{"formula": "a free-standing (111) film of 5 cation layers cut from polar orthorhombic (Pca21) Hf0.5Zr0.5O2", "case": "polar axis c, Hf and Zr in alternate planes, with 4 H2O taken up on each face and 1 × (H⁺ taken off on the positive face and H⁺ added on the negative face) per 45 Å² cell", "xc": "one-shot HSE06 on r²SCAN+rVV10 orbitals and geometries", "remark": "not checked against measurements; some molecules are loosely bound and turn easily; sensitive to the arrangement of H; the k-mesh can miss a band edge", "electron affinity (from the bulk band edge, polarization's positive face) [eV]": 1.22}
{"formula": "free-standing (210) slab of antipolar orthorhombic (Pbca) HfO2 with 8 cation layers", "case": "orientation given for a 10.0 × 5.2 × 5.0 Å bulk cell, each surface carrying 3 adsorbed H2O per 73 Å²", "xc": "r²SCAN+rVV10", "remark": "not checked against measurements; sensitive to the arrangement of H; the k-mesh can miss a band edge", "electron affinity (from the bulk band edge, mean of both faces) [eV]": 1.83}
{"formula": "free-standing ZrO2 slab (parent phase: tetragonal P42/nmc, orientation: (110), cation layers: 6)", "case": "hkl for a 3.6 × 3.6 × 5.2 Å cell, surface substitution of 1 × (2 N for 3 O) per 26 Å² cell per side", "xc": "HSE06 on r²SCAN+rVV10 geometries", "remark": "not checked against measurements; it may have no barrier to the lower form; only metastable; the k-mesh can miss a band edge", "electron affinity (from the bulk band edge, mean of both faces) [eV]": 3.33}
{"formula": "free-standing SnO2 in the rutile structure (P42/mnm, (101) slab, thickness = 3 cation layers)", "case": "without adsorbed species", "xc": "one-shot HSE06 on r²SCAN+rVV10 orbitals and geometries", "remark": "not checked against measurements; the k-mesh can miss a band edge", "electron affinity (from the bulk band edge, mean of both faces) [eV]": 5.92}